First-principles data

Compound & Symmetry & Functional & Formation enthalpy [eV atom⁻¹] \\
\hline
HfWN & P4/nmm, #129 & r2SCAN & -1.21 \\
Na3Cu3P2 & R-3m & r2SCAN & -0.41 \\
Ca(OH)I & P6$_{3}$mc, #186 & r2SCAN+rVV10 & -2.00 \\
BiNb2S4 & R-3m & r2SCAN & -1.06 \\